Computed values

Formula & Space group & System & Theory & Remark & Surface formation energy [J/m2] \\
\hline
(11-20) HfFe3Co8Ga4 surface & R-3m & - & DFT-r2SCAN & - & 2.13 \\
(11-21) ScCrTeO6 surface & P321 & - & DFT-r2SCAN & may be polar & 1.38 \\
(10-17) NaIrS2 surface & R-3m & - & DFT-r2SCAN & - & 0.74 \\
SnWO4 (tin(II) tungstate) & Pnna & (010) surface plane & DFT-r2SCAN & - & 0.34 \\
(211) pyrochlore-type lanthanum zirconium oxide surface & - & - & DFT-r2SCAN & - & 1.71 \\
(112) GdCoGa5 surface & P4/mmm & - & DFT-r2SCAN & - & 1.23 \\
(110) La3ThH8 surface & Pm-3m & - & DFT-r2SCAN & - & 1.06 \\
(10-1) alpha-arsenic monosulfide surface & - & - & r2SCAN+rVV10 & - & 0.18 \\
ZnSnO2 & C2/m & (20-1) surface & DFT-r2SCAN & - & 0.12 \\
(111) L21 Co2NbGa surface & - & - & DFT-r2SCAN & - & 2.74 \\
Cd4TeS3 & Pmn21 & (120) surface & r2SCAN+rVV10 & - & 0.45 \\
(21-30) MnFeGa surface & P63/mmc & - & DFT-r2SCAN & - & 1.75 \\